Simulation summary

r2SCAN+rVV10 run on a free-standing (101) film of 6 cation layers cut from tetragonal (P42/nmc) Hf0.5Zr0.5O2, indexed on a 3.6 × 3.6 × 5.2 Å cell, Hf and Zr in alternate planes, with 2 H2O taken up on each face, doped with 1 La for Hf and 1 interstitial H per 45 Å² cell, dopants in the middle layers (remark: not checked against measurements) finished: solution energy with chemical potentials set by H2O, hexagonal La2O3 and monoclinic HfO2 = 0.057 eV per La